Calculated properties

ordered PtSn0.5Si0.5(100) surface (space group Pmn2_1, No. 31), film thickness 5.4 Å / PBEsol / E_vac − EF 4.6 eV